DFT results

PBEsol (partly with r2SCAN force constants) + T-matrix and Boltzmann transport gives the oxygen monovacancy (V_O) in rock-salt magnesium oxide (+2 charge state, 1 × 10²⁰ defects per cm³, at 300 K within the relaxation time approximation, excluding scattering by free carriers) (remark: the same calculation in r2SCAN missed its lab check on dopants that give free carriers; the defect's scattering is probably a little low; a lower structure may have been missed; this charge state may not be the stable one) a cut-off frequency below which phonon modes account for 50% of the lattice heat conduction of 5.7 THz and a phonon MFP at 50% thermal conductivity accumulation of 31 nm.
r²SCAN gives an O atom (bonded to 1 In, 1 Ga and 2 Zn; 3.18 Å from the defect) at interstitial H (charge +1; as a hydroxyl; nearest metals Zn at 2.3 Å, Zn at 2.3 Å, Zn at 2.5 Å, In at 2.6 Å and Ga at 2.9 Å) in glassy InGaZnO4 (remark: not checked against measurements; a learned potential made the glass; without the cell's charged background, about 0.2 eV higher per unit of positive charge; with the core hole its sign may differ) an initial-state O 1s core-level binding energy shift relative to the O average in the defect-free film of 0.73 eV and a ΔEB(O 1s, initial state) with respect to the same site in the defect-free cell of 0.15 eV.
r²SCAN predicts that an O atom (bonded to 3 In and 1 Ga; to 2 In and 1 Ga without the defect; 3.02 Å from the defect) at an O vacancy holding one H (charge -1; as H on metal; the missing O was bonded to 3 In and 1 Ga; nearest metals In at 2.1 Å, Ga at 2.2 Å, In at 2.5 Å, In at 2.7 Å and In at 3.7 Å) in amorphous In-Ga oxide (In:Ga = 3:1) (remark: such values missed their lab check; a learned potential made the glass; it may ionize in a larger cell; metals trap two of the electrons, and in HSE06 such forms are almost never as stable as charge +1) has a ¹⁷O QCC (C_Q) of -3.98 MHz and an EFG asymmetry parameter η of 0.64.
optB88-vdW//r2SCAN+rVV10 predicts that the reaction HfCp(NMe2)3 → C11H22HfN3* + H* (by C-H scission; HfCp(NMe2)3 = (cyclopentadienyl)tris(dimethylamido)hafnium) at a full inhibitor layer of pyridine (bound by pyridine → pyridine*; 2.5 per nm²) on clean ruthenium (0001) surface (in-plane cell area 1.57 nm²) (remark: not checked against measurements; a product has no bond to the surface, and might desorb) has an energy of the adsorbed products relative to the separated reactants of -0.07 eV.
HSE06 predicts that F migration by the interstitial mechanism in cubic BAs (F-43m) (path: the lowest for long-range travel, charge -1) (remark: a rival form or path lies close; not checked against measurements) has a lowest principal component of the activation elastic dipole tensor, transition state minus the orientation average of the ground state (positive if the crystal expands) of -11.3 eV, a ΔP2 (ΔP1 ≤ ΔP2 ≤ ΔP3), principal values of the saddle-point elastic dipole minus the orientation-averaged ground-state dipole, positive = expansive of 0.0 eV and a maximum eigenvalue of the elastic dipole difference P_saddle − ⟨Pgs⟩, with ⟨ ⟩ the average over orientations (positive = expansive) of 20.6 eV.
ωB97M-V//ωB97X-D3(BJ) gives SH⁺ formation by elimination of neutral AlCl2 from gas-phase AlCl2(SH)⁺ (remark: not checked against measurements) an energy change on dissociation at 0 K of 4.34 eV.
rev-vdW-DF2 predicts that CO2 on Mo(321) (remark: this method missed its lab check on binding energies) has a harmonic Gibbs free energy of adsorption at 10 Pa and 200 °C of -0.91 eV, a harmonic Gibbs free energy of adsorption at 10 Pa and 300 °C of -0.66 eV and a harmonic Gibbs free energy of adsorption at 10 Pa and 400 °C of -0.42 eV.
harmonic transition-state theory on optB88-vdW//rev-vdW-DF2 gives CH3N(C)CHC(ads) → CH3NC(ads) + CHC(ads) on Ni(111) (remark: the same calculation in rev-vdW-DF2 missed its lab check on barriers) a log₁₀ of the forward rate constant kf (s⁻¹) at 200 °C of 2.2, a log₁₀ of the forward rate constant kf (s⁻¹) at 300 °C of 4.2, a log₁₀ of the forward rate constant kf (s⁻¹) at 400 °C of 5.6 and a log10 of the reverse reaction rate per site in s⁻¹ at unit coverages and 300 °C of 1.5.
optB88-vdW//rev-vdW-DF2 predicts that CH3CH(CH3)CH3 on the γ-TiAl(110) surface terminated by Al (remark: the same calculation in rev-vdW-DF2 missed its lab check on binding energies) has a harmonic Gibbs free energy of adsorption at 10 Pa and 200 °C of 0.67 eV, a harmonic Gibbs free energy of adsorption at 10 Pa and 300 °C of 0.88 eV and a harmonic Gibbs free energy of adsorption at 10 Pa and 400 °C of 1.09 eV.
PBE0-D3(BJ) predicts that gaseous [Sn(OtBu)2]2 has a dipole moment of 0.02 D, an E(HOMO) of -5.94 eV, a calculated E_gap (HOMO-LUMO) of 5.09 eV, an E_ZPE of 1318.3 kJ mol⁻¹, a standard absolute molar entropy, 298 K of 807 J/(mol K) and a harmonic wavenumber of the most intense infrared absorption of 1227 cm-1.
HSE06 on r2SCAN geometries gives a Zn atom (neighbours O at 1.89, 1.90, 2.06, 2.22 and 2.39 Å; nearest metal Ga at 2.75 Å; 2.97 Å from the defect) at interstitial H (charge 0; as H on metal; nearest metals Zn at 1.7 Å, Zn at 1.9 Å, Zn at 2.9 Å, Zn at 3.0 Å and Ga at 3.1 Å) in amorphous Ga-Zn-O with Ga:Zn = 1:2 (remark: a learned potential made the glass; the isotropic part lacks core polarization; this form is never the stable one in HSE06) a ⁶⁷Zn Fermi contact coupling constant of -8.9 MHz, a ⁶⁷Zn hyperfine coupling Axx (smallest-magnitude principal value) of -8.3 MHz, a principal ⁶⁷Zn hyperfine coupling constant of intermediate magnitude of -8.6 MHz and a principal ⁶⁷Zn hyperfine coupling constant of largest magnitude of -9.9 MHz.
PBE0-D3(BJ)//ωB97X-D3(BJ) predicts that gaseous NbF3⁻ (doublet, anion of: niobium trifluoride) (remark: a ground state's spin is unsure) has a ΔEel(doublet → quartet) of -0.12 eV.
r²SCAN predicts that an O atom (neighbours Zn at 1.93 Å (which has 4 O), Zn at 1.96 Å (4 O), In at 2.12 Å (5 O); 2.46 Å from the defect) at interstitial H (charge -1; as H on metal; nearest metals Zn at 1.6 Å, Zn at 1.7 Å, Zn at 2.7 Å, Zn at 2.8 Å and In at 2.8 Å) in amorphous In-Zn-O with In:Zn = 1:5 (remark: such values missed their lab check; a learned potential made the glass; usually not the lowest form at this charge) has a ¹⁷O QCC (C_Q) of 2.32 MHz and an EFG asymmetry parameter η of 0.83.
PBEsol on HSE06 geometries gives a vacancy on the Ga sublattice adjacent to Ga-site B in wurtzite gallium nitride (P63mc) (charge -2, spin 1/2, about C1 symmetry, nucleus: Ga with 4 N at 1.94 to 2.00 Å, 3.25 Å from the atom with the most spin) a nuclear quadrupole coupling constant (NQCC) of gallium-69 of -6.88 MHz and an atomic spin population (Voronoi partitioning) of -0.001 electrons.
TASK on r2SCAN geometries gives N-doped Si3Ge (P-4m2, 6.25% of Ge sites substituted, 7.5×10²⁰ cm⁻³) (ordered alloy, periodic array of neutral dopants, at the undoped r2SCAN lattice, site symmetry m, no spin-orbit coupling) (remark: not checked against measurements; another form is close in energy, and other methods may prefer it) a shift of the lowest minority-spin VBM-derived level upon doping of -0.162 eV, a spectral weight of the lowest-lying minority-spin level derived from the valence-band edge of 7 %, a minority-spin VB edge shift (doped − undoped), second-lowest split level of -0.101 eV, a spectral weight of the next-to-lowest minority-spin level formed by the splitting of the top of the valence band of 45 %, a shift on doping of the third-lowest level into which the valence band edge splits (minority spin) of -0.028 eV and a spectral weight of the third-lowest level into which the valence band edge splits (minority spin) of 35 %.
ωB97X-D3(BJ) predicts that the product complex of the gas-phase ligand exchange Pt(MeCp)(CH3)3 + AlH3 → PtH(CH3)3 + AlH2(MeCp) (multiplicity: singlet) has a relative entropy at 298 K and 1 bar (vs. separated reactants) of -163.4 J/(mol K), a Pt–Al bond length (additional bond between the reactants) of 2.47 Å, a Pt–Al Mayer BO (additional inter-reactant bond) of 0.40, a Pt–H bond length (additional bond between the reactants) of 1.74 Å, a Pt–H Mayer BO (additional inter-reactant bond) of 0.43 and a C–Al bond length (additional bond between the reactants) of 2.05 Å.
r2SCAN ΔSCF on r2SCAN+rVV10 geometries gives a C atom (bonded to O and Ru; one of 3 alike) of gaseous tricarbonyl(2,3-dimethylbutadiene)ruthenium (Ru(dmbd)(CO)3) (molecule in isolation) (remark: its lab check passed, but lacked some of these elements) a C 1s ionization potential (IP, relative to vacuum, aligned to one experimental line) of 293.00 eV, a shift in C 1s core ionisation energy relative to carbon attached to 4 H in CH4 gas of 2.16 eV, a C 1s XPS shift due to initial-state effects, relative to C with 4 bonded H neighbors in CH4 vapor of 3.73 eV and a final-state term of ΔBE(C 1s) vs. gas-phase CH4 (reference C bonded to 4 H) of -1.57 eV.
a collision-limit estimate on CCSD(T)//PBE0-D3(BJ) predicts that the gas-phase reaction VBr3 → VBr2 + Br (remark: not checked against measurements; the program warned about an electronic state) has an upper-limit estimate of log10(k∞ / s⁻¹) at T = 200 °C of -14.2, an upper-limit estimate of log10(k∞ / s⁻¹) at T = 300 °C of -8.9 and an upper-limit estimate of log10(k∞ / s⁻¹) at T = 400 °C of -5.3.
r2SCAN on HSE06 geometries gives B on Si's site next to O on N's site in β-Si3N4 (P63/m) (charge -1, spin 1/2, on the N site with 3 Si at a mean 1.74 Å, about C1 symmetry, nucleus: O with 2 Si at 1.63 to 1.64 Å, part of the defect, 2.71 Å from the atom with the most spin) (remark: this charge is never the stable one; in a test radical the isotropic part was over 25% off the all-electron value) an isotropic hyperfine parameter a for ¹⁷O of -8.14 MHz and an electron–nuclear dipolar coupling constant T for ¹⁷O (A∥ = A_iso + 2T) of -0.60 MHz.
r²SCAN gives Ga-site Ni in cubic gallium arsenide (total magnetic moment 2 μB for q = -1 and 1 μB for q = -2) (remark: one charge would lose its carrier to a band; this method missed its lab check) an ε(−/2−) − Ev of 1.07 eV and an Ec − ε(−/2−) of -0.11 eV. Experiment gives GaAs (F-43m) a defect level above the valence band of 0.35 eV (single crystal, for Ni, acceptor, Ni3+/Ni2+, Ga site, Hall effect vs temperature) and a defect level below the conduction band of 0.4 eV (for Ni, second acceptor, substitutional, listed for 0 K, DLTS).
PBEsol (partly with r2SCAN force constants) + T-matrix and Boltzmann transport gives a F interstitial defect in wurtzite zinc oxide (N_defect = 1e20 cm^-3, charge state -1, free-carrier scattering omitted) (remark: the same calculation in r2SCAN missed its lab check on dopants that give free carriers; the defect's scattering is probably a little low) a ⟨τph-def⁻¹⟩ at 1.5 THz of 2.3 ns⁻¹, a ⟨τph-def⁻¹⟩ at 2 THz of 7.0 ns⁻¹, a ⟨τph-def⁻¹⟩ at 3 THz of 42 ns⁻¹ and a ⟨τph-def⁻¹⟩ at 4 THz of 56 ns⁻¹.
optB88-vdW//r2SCAN+rVV10 gives the reaction SiH3Cl → SiH3* + Cl* on dried amorphous SiO2, with strained, exposed Si and 1.4 free OH per nm² (1.45 nm² cell) (remark: r2SCAN+rVV10 missed its lab check on barriers; one patch of a glass that a learned potential made; the slab has a lower form) an energy barrier with respect to the adsorbed state of 0.64 eV and an apparent barrier (transition state vs. separated reactants) of 0.09 eV.
harmonic transition-state theory on RPBE//rev-vdW-DF2 gives the CCCC* → CCC* + C* step on the tetragonal MoSi2(112) surface with Si termination (remark: the surface itself rearranges) a log10 of the reverse reaction rate per site in s⁻¹ at unit coverages and 300 °C of 0.8.
r2SCAN-D4/SMD//B3LYP-D4 predicts that the aqueous cleavage of the Si-Si bond of Si(OH)-Si under the dimer of a nine-atom cage cut from Si(100) and capped with H (a cluster model of silicon) by HF (explicit solvation by 3 further H2O, 1 mol dm⁻³ etchant, by an associative mechanism) (remark: this method missed its lab check) has a Gibbs free energy barrier at 25 °C (largest rise from the reactants or any preceding minimum) of 74.2 kJ mol⁻¹ and a decadic logarithm of the Eyring–Polanyi rate per bond in s⁻¹ at 25 °C with etchant at 1 mol dm⁻³ of -0.2.